Task: estimate the ωB97M-V/SMD//B3LYP-D4 with no outer waters result for [Ge(HO2)3(OH)3]²⁻(aq) (octahedral, singlet, ligand bound by 3 O, protonated at O ×3; ligand, in any protonation state: peroxide).
Answer: Ge IAO atomic charge 1.62 e, average IAO charge per HO2 ligand -0.68 e, mean IAO charge of the hydroxo ligands -0.53 e and q_IAO(most positive H) 0.387 e